First-principles data

* La2Rh2Pd (100) surface (P4/mbm, tetragonal), 7.4 Å thick film: HISS density of states within about 0.2 eV of the Fermi energy 0.201 states/eV per atom